Computed values

HSE06 on r2SCAN geometries predicts that an O atom (bonded to 1 In, 2 Ga and 1 Zn at 1.90 to 2.31 Å) in amorphous InGaZnO4 of low density (5.53 g/cm³) (defect-free, quenched sample 2) (remark: such values missed their lab check; a learned potential made the glass) has an electric quadrupole coupling constant C_Q of the O-17 nucleus of 2.81 MHz. scalar-relativistic r2SCAN predicts that the Cd + Ba system (two neutral atoms in free space) (lowest electronic state found, head-on collision, by centre-of-mass energy) (remark: not checked against measurements) has an apsis of the collision at 1000 eV of 0.734 Å and an apsis of the collision at 3000 eV of 0.530 Å.